Simulation summary

| formula | symmetry | system | method | result |
|---|---|---|---|---|
| SrPt2Hg3 | P6/mmm | +1.12% shear strain between [0001] and [11-20] | HSE06 hybrid DFT | density of states N(E) averaged over approximately E_F ± 0.2 eV 0.356 states/eV per atom; elastic strain energy 0.332 meV/atom; σ_shear 0.399 GPa |
| SrNaN | Cmcm | - | PET-MAD-S 1.6 (machine-learned potential) | E_f -0.04 eV per atom |
| CdSiN2 | I-42d | -1.5% biaxial strain in the (001) plane | PBE0 | theoretical electronic band gap 3.78 eV |
| Ag3CuAu2Sn2 | Amm2 | - | DFT (PBEsol) | compression modulus 109 GPa |